Simulation summary

TiNbSe4 [P-3m1, trigonal]; MS-PBEl; calculated band gap Eg: 0.00 eV
MgPt6Sn [P4/mmm]; HSE03+SOC; calculated band gap Eg: 0.00 eV
MgZnGeSe4 [I-4, tetragonal], fixed ZnCdGeSe4 cell; DFT-HSE06; calculated band gap Eg: 2.85 eV
SnPbGe4S2Te4 [Cm, monoclinic]; DFT-PBEsol; calculated band gap Eg: 0.36 eV